First-principles data

With r²SCAN + SOC, we obtain for Al4Ni15V [P4/mmm] a MAE per unit volume of 0.072 MJ/m³ and a MAE of 0.012 meV per magnetic atom.
With r²SCAN + SOC, we obtain for Tl2Mn2CrS6 [C2/m] a MAE per unit volume of 0.24 MJ/m³, a MAE of 0.12 meV per magnetic atom, an anisotropy field of 1.2 T, a κ (magnetic hardness) of 1.13 and an upper limit of the energy product of 47 kJ/m³.
With r²SCAN + SOC, we obtain for V4GaAl [Cmmm] a MAE per unit volume of 0.018 MJ/m³ and a MAE of 0.0023 meV per magnetic atom.
Calculations on ZrVFe [Amm2] with r²SCAN + SOC yield a MAE per unit volume of 0.65 MJ/m³ and a MAE of 0.13 meV per magnetic atom.
With r²SCAN + SOC, we obtain for Ni9La2Ca [R3m] a MAE per unit volume of -0.045 MJ/m³ and a MAE of -0.0062 meV per magnetic atom.
Calculations on PdNi2CoSc4 [R-3m] with r²SCAN + SOC yield a MAE per unit volume of -0.020 MJ/m³ and a MAE of -0.016 meV per magnetic atom.
Calculations on CoBaN3 [Cmcm] with r²SCAN + SOC yield a MAE per unit volume of 0.17 MJ/m³ and a MAE of 0.079 meV per magnetic atom.
With r²SCAN + SOC, we obtain for CrN [P6_3/mmc] a MAE per unit volume of -2.07 MJ/m³ and a MAE of -0.23 meV per magnetic atom.
With r²SCAN + SOC, we obtain for Co2Mo [Cmcm] a MAE per unit volume of 0.84 MJ/m³ and a MAE of 0.096 meV per magnetic atom.
Calculations on Mn4MoTi5 [P4/mmm] with r²SCAN + SOC yield a MAE per unit volume of -0.12 MJ/m³ and a MAE of -0.029 meV per magnetic atom.
With r²SCAN + SOC, we obtain for CoZrHf [Ima2] a MAE per unit volume of 0.090 MJ/m³ and a MAE of 0.031 meV per magnetic atom.
Calculations on Al2CoFe [P4/mmm] with r²SCAN + SOC yield a MAE per unit volume of 0.59 MJ/m³ and a MAE of 0.086 meV per magnetic atom.
With r²SCAN + SOC, we obtain for Pt5Ni4Mn [Pmmm] a MAE per unit volume of 0.71 MJ/m³ and a MAE of 0.12 meV per magnetic atom.
With r²SCAN + SOC, we obtain for CrNbGe [Pnma] a MAE per unit volume of 0.088 MJ/m³ and a MAE of 0.025 meV per magnetic atom.
Calculations on VK3F6 [C2/m] with r²SCAN + SOC yield a MAE per unit volume of 0.0044 MJ/m³ and a MAE of 0.0046 meV per magnetic atom.
With r²SCAN + SOC, we obtain for Gd2PbF8 [C2/m] a MAE per unit volume of 0.16 MJ/m³ and a MAE of 0.078 meV per magnetic atom.
With r²SCAN + SOC, we obtain for Rh6MnTi [P4/mmm] a MAE per unit volume of -0.81 MJ/m³ and a MAE of -0.56 meV per magnetic atom.
Calculations on TiV2Cr2 [Cmcm] with r²SCAN + SOC yield a MAE per unit volume of 0.040 MJ/m³ and a MAE of 0.0043 meV per magnetic atom.
With r²SCAN + SOC, we obtain for Co5ScP2 [Immm] a MAE per unit volume of 0.19 MJ/m³ and a MAE of 0.022 meV per magnetic atom.
With r²SCAN + SOC, we obtain for RhRuMnTi [F-43m] a MAE per unit volume of -0.33 MJ/m³ and a MAE of -0.12 meV per magnetic atom.
Calculations on VFePd4 [P4/mmm] with r²SCAN + SOC yield a MAE per unit volume of 0.56 MJ/m³ and a MAE of 0.15 meV per magnetic atom.
With r²SCAN + SOC, we obtain for InMnMgS4 [Imma] a MAE per unit volume of 0.057 MJ/m³, a MAE of 0.052 meV per magnetic atom and an anisotropy field of 0.45 T.
Calculations on Na2CrH2F8 [C2/m] with r²SCAN + SOC yield a MAE per unit volume of 0.0028 MJ/m³ and a MAE of 0.0025 meV per magnetic atom.
Calculations on VNbMg2O6 [R3] with r²SCAN + SOC yield a MAE per unit volume of -0.15 MJ/m³ and a MAE of -0.098 meV per magnetic atom.